DFT results

We ran PET-MAD, by classical dynamics at 300 K on rhombohedral Ba$_{2}$Pd$_{5}$Au$_{12}$ (space group R$\bar{3}$m, no. 166) (temperature: 900) and found that its coefficient of linear thermal expansion (CLTE) at 300 K from MD simulations using a universal machine-learning potential is 18.4 ppm/°C. We ran PET-MAD, by classical dynamics at 300 K on orthorhombic TiGe (space group Pnma, no. 62) (temperature: 1600) and found that its coefficient of linear thermal expansion (CLTE) at 300 K from MD simulations using a universal machine-learning potential is 12.0 ppm/°C. When orthorhombic Ca$_{4}$Mn$_{2}$O$_{7}$ (space group Cmce, no. 64) (temperature: 1600) is calculated with PET-OMat, by classical dynamics at 300 K, the coefficient of linear thermal expansion (CLTE) at 300 K from MD simulations using a universal machine-learning potential is 16.6 ppm/°C. When monoclinic Pt$_{3}$Si (temperature: 1600) is calculated with PET-MAD, by classical dynamics at 300 K, the coefficient of linear thermal expansion (CLTE) at 300 K from MD simulations using a universal machine-learning potential is 9.6 ppm/°C. When cubic Sc$_{4}$C$_{3}$ (space group I$\bar{4}$3d, no. 220) (temperature: 1600) is calculated with PET-MAD, by classical dynamics at 300 K, the coefficient of linear thermal expansion (CLTE) at 300 K from MD simulations using a universal machine-learning potential is 11.4 ppm/°C. When rhombohedral Hf$_{3}$MoC$_{4}$ (space group R$\bar{3}$m, no. 166) (temperature: 1600) is calculated with PET-MAD, by classical dynamics at 300 K, the coefficient of linear thermal expansion (CLTE) at 300 K from MD simulations using a universal machine-learning potential is 7.9 ppm/°C. When orthorhombic RbAg$_{3}$Al$_{2}$ (space group Cmcm, no. 63) (temperature: 1200) is calculated with PET-MAD, by classical dynamics at 300 K, the coefficient of linear thermal expansion (CLTE) at 300 K from MD simulations using a universal machine-learning potential is 24.2 ppm/°C.